Simulation summary

- the reaction Mo((CH3)3CN)2Cl* + Al(CH3)3Cl* → Mo((CH3)3CN)2(CH3)Cl* + Al(CH3)2Cl* on Mo(110): harmonic transition-state theory on RPBE//rev-vdW-DF2 (remark: a ligand is bound by another atom than usual; the path may rise further; only an estimate, as no saddle converged; further bonds break past the saddle) log10 of the backward rate constant in s⁻¹ (300 °C, per site at unit coverages) 2.6